First-principles data

gaseous NbH3⁺, doublet, cation of: niobium trihydride by ωB97X-D3(BJ) → shortest Nb–H bond length (central atom to ligand) 1.698 Å, largest Nb–H separation between centre and ligand 1.722 Å, smallest angle between two Nb–H bonds at the same Nb atom 66 degrees, largest H–Nb–H bond angle 113 degrees
gaseous NbH5⁻, doublet, anion of: niobium pentahydride by ωB97X-D3(BJ) → shortest Nb–H bond length (central atom to ligand) 1.768 Å, largest Nb–H separation between centre and ligand 1.842 Å, smallest angle between two Nb–H bonds at the same Nb atom 67 degrees, largest H–Nb–H bond angle 134 degrees
gaseous NbH5, name: niobium pentahydride by ωB97X-D3(BJ) → shortest Nb–H bond length (central atom to ligand) 1.731 Å, largest Nb–H separation between centre and ligand 1.778 Å, smallest angle between two Nb–H bonds at the same Nb atom 74 degrees, largest H–Nb–H bond angle 121 degrees